Computed values

La_Hf–H_i in ferroelectric orthorhombic HfO2 (charge -1, spin 1/2, about C1 symmetry, nucleus: O with 4 Hf at 2.10 to 2.29 Å and 1 H at 2.22 Å, 2.22 Å from the atom with the most spin) was studied in DD-PBE0 on HSE06 geometries (remark: this charge is never the stable one; the electron may be partly the host's own), where its ¹⁷O Fermi contact term equals -32.0 MHz, its anisotropic part b of the ¹⁷O hyperfine interaction (A∥ = a_iso + 2b) equals -7.79 MHz, its electric quadrupole interaction constant eQV_zz/h of O-17 equals -1.37 MHz and its net unpaired spin inside the atomic Voronoi polyhedron equals 0.047 electrons.